formula  symmetry  theory  V/N [Å³ per atom]
Ta3W5  Im-3m, no. 229  PBEsol  16
InAl3As2Sb2  R3m, no. 160  HISS  27